First-principles data

Crystal & Space group & System & Theory & Remark & Isotropic hyperfine parameter a for ²⁷Al [MHz] & ²⁷Al anisotropic hyperfine constant b (A∥ = a + 2b) [MHz] \\
\hline
α-Al$_2$O$_3$ & R$\bar{3}$c & complex of a substitutional hafnium impurity at the aluminum site and an aluminum monovacancy, charge -3, spin 1/2, about C1 symmetry, nucleus: Al with 6 O at 1.86 to 1.95 Å, part of the defect, 3.58 Å from the atom with the most spin & r2SCAN on HSE06 geometries & the isotropic part lacks core polarization & 6.25 & 0.55 \\